Calculated properties

- tetragonal VAl3 in #139, (211) surface, outer planes as cut: Al/V/Al/Al at depths of 0.0/0.4/0.8/1.2 Å, axes: 3.8 × 3.8 × 8.3 Å: rev-vdW-DF2 (remark: not checked against measurements) γ_surf (at mid-range chemical potentials) 2.20 J/m2, γ_surf (Al-poor limit) 2.16 J/m2, γ_surf (Al-rich limit) 2.24 J/m2
- isolated SnO2(110) slab of 4 cation planes built from the α-PbO2-like Pbcn phase, indexed on a 4.7 × 5.7 × 5.2 Å cell, bare: r²SCAN+rVV10 (remark: not checked against measurements) γ_surf (mean of both faces) 1.72 J/m2, excess energy over the rutile-type (P42/mnm) bulk crystal 560.9 meV per cation, E_rel of the parent bulk (ref. bulk rutile, P42/mnm) 41.3 meV per cation, absolute electrostatic potential energy difference between the vacuum regions on either side of the slab 0.01 eV
- free-standing (100) slab of monoclinic (P21/c) HfO2 with 6 cation layers, 1×2 cell, bare: LDA on r²SCAN+rVV10 geometries (remark: not checked against measurements) γ_surf (mean of both faces) 2.03 J/m2, ΔE vs. bulk monoclinic (P21/c) 575.7 meV per cation, absolute electrostatic potential energy difference between the vacuum regions on either side of the slab 0.00 eV
- isolated TiO2(112) slab of 6 cation layers cleaved from bulk anatase (I41/amd), with 1 H2O taken up on each face per 29 Å² cell: r²SCAN on r²SCAN+rVV10 geometries (remark: the same calculation in r2SCAN+rVV10 missed its lab check) γ_surf (mean of both faces, relative to the crystal and free H2O at 0 K) 0.31 J/m2, total-energy change on adsorption per H2O added to the pristine slab (negative if stabilizing) -1.240 eV
- free-standing (010) slab of monoclinic (P21/c) Hf0.5Zr0.5O2 with 6 cation layers, Hf and Zr in alternate planes, at +3% biaxial strain, bare: LDA on r²SCAN+rVV10 geometries (remark: not checked against measurements) γ_surf (mean of both faces, relative to the equally strained crystal) 2.02 J/m2, excess energy over the strain-free bulk monoclinic polymorph (P21/c) 672.9 meV per cation, energy of the bulk counterpart under the same strain above the strain-free bulk P21/c phase 81.3 meV per cation, absolute electrostatic potential energy difference between the vacuum regions on either side of the slab 0.08 eV
- unsupported w-GaN(10-10) film (P6_3mc, 6 cation layers), 2×1 cell, with 2 HCl taken up on each face per 33 Å² cell: one-shot HSE06 on r²SCAN+rVV10 orbitals and geometries (remark: not checked against measurements) γ_surf (mean of both faces, relative to the crystal and free HCl at 0 K) -0.89 J/m2, energy relative to bulk wurtzite (P63mc) and isolated HCl at 0 K -153.0 meV per cation, total-energy change on adsorption per HCl added to the pristine slab (negative if stabilizing) -2.765 eV
- unsupported ZnO(100) film (NaCl structure, Fm-3m, 8 cation layers), bare: LDA on r²SCAN+rVV10 geometries (remark: not checked against measurements) γ_surf (mean of both faces) 0.97 J/m2, ΔE vs. bulk WZ (P63mc) 353.6 meV per cation, energy of the crystal that it was cut from relative to the bulk wurtzite (P63mc) phase 216.6 meV per cation, absolute electrostatic potential energy difference between the vacuum regions on either side of the slab 0.00 eV
- cubic Al3Sc in #221, (211) surface, outer planes as cut: Al2/AlSc/Al2/AlSc at depths of 0.0/0.8/1.7/2.5 Å: RPBE//rev-vdW-DF2 (remark: not checked against measurements) γ_surf (at mid-range chemical potentials) 1.31 J/m2
- freestanding ZrO2 membrane with (111) faces and 10 cation layers, derived from the polar oIII polymorph (Pca2_1), polar axis c, with 1 × (OH⁻ added on the positive face and H⁺ added on the negative face) per 46 Å² cell: r²SCAN+rVV10 (remark: not checked against measurements) γ_surf (mean of both faces, relative to the crystal and free H2O at 0 K) 1.17 J/m2, excess energy over the bulk monoclinic (P21/c) polymorph and free H2O molecules at 0 K 201.5 meV per cation, ΔE_bulk of the parent phase relative to the m-phase (P21/c) 34.8 meV per cation, H2O uptake energy of the bare film, normalised to the number of charge pairs placed on its faces (negative if favourable) -3.288 eV
- a free-standing (001) film of 6 cation layers cut from θ (C2/m) Al2O3, indexed on a 11.8 × 2.9 × 5.6 Å cell, 2×1 cell, with 3 H2O taken up on each face per 34 Å² cell: r²SCAN+rVV10 (remark: this method missed its lab check) γ_surf (mean of both faces, relative to the crystal and free H2O at 0 K) -0.47 J/m2, total-energy change on adsorption per H2O added to the pristine slab (negative if stabilizing) -2.273 eV
- a free-standing (110) film of 8 cation layers cut from cubic (fluorite, Fm-3m) CeO2, with 2 × (O replaced by NH) on each face per 42 Å² cell: HSE06 on r²SCAN+rVV10 geometries (remark: not checked against measurements) γ_surf (mean of both faces, relative to the crystal and free NH3 and H2O at 0 K) 2.14 J/m2, energy relative to the bulk cubic (fluorite, Fm-3m) phase and free NH3 and H2O at 0 K 695.2 meV per cation, reaction energy relative to the bare film per O replaced by NH, with NH3 consumed and H2O released (negative if favorable) 1.262 eV
- Ni2Al3 in P-3m1, (0001) surface, outer planes as cut: Al/Al/Ni/Al at depths of 0.0/1.4/2.5/3.2 Å, axes: 4.0 × 4.0 × 4.9 Å: optB88-vdW//rev-vdW-DF2 (remark: not checked against measurements) γ_surf (at mid-range chemical potentials) 2.20 J/m2
- Ni2Si in Pnma, (101) surface, outer planes as cut: Si/Ni/Ni/Ni at depths of 0.0/0.3/0.6/0.7 Å, axes: 5.0 × 3.7 × 7.0 Å: rev-vdW-DF2 (remark: not checked against measurements) γ_surf 2.07 J/m2
- orthorhombic NiSi in #62, (001) surface, outer planes as cut: Ni/Si/Si/Ni at depths of 0.0/0.6/1.5/2.1 Å, axes: 5.2 × 3.4 × 5.6 Å: rev-vdW-DF2 (remark: not checked against measurements) γ_surf 2.55 J/m2
- a free-standing (100) film of 8 cation layers cut from rock salt (Fm-3m) AlN, bare: HSE06 on r²SCAN+rVV10 geometries (remark: not checked against measurements) γ_surf (mean of both faces) 1.49 J/m2, ΔE vs. bulk WZ (P63mc) 501.8 meV per cation, energy of the crystal that it was cut from relative to the bulk wurtzite (P63mc) phase 313.3 meV per cation, absolute electrostatic potential energy difference between the vacuum regions on either side of the slab 0.00 eV
- WSi2, (3 2 -1) surface, C11b structure, unreconstructed, vicinal to (110), third lowest-energy edge termination in PBEsol at midway chemical potentials, whose least coordinated atom is W with 5 neighbours, with 1 fewer Si atom per period than the crystal and its terraces would have: GGA-PBEsol (remark: not checked against measurements) γ_surf (chemical potentials midway between the pure elements' limits) 3.17 J/m2